Crystal & Case & Functional & Remark & ⁷¹Ga C_Q magnitude averaged over all sites [MHz] & Site-averaged magnitude of the ⁷¹Ga NMR quadrupolar coupling C_Q (28 sites with 4 O in the first coordination shell) [MHz] & Site-averaged magnitude of the ⁷¹Ga NMR quadrupolar coupling C_Q (8 sites with 5 O in the first coordination shell) [MHz] \\
\hline
amorphous GaZnO_x (Ga/Zn = 1/1) & 36 Ga atoms, defect-free, melt-quenched sample 3 & r2SCAN with semicore states & such values missed their lab check; a learned potential made the glass & 18.1 & 17.1 & 21.4 \\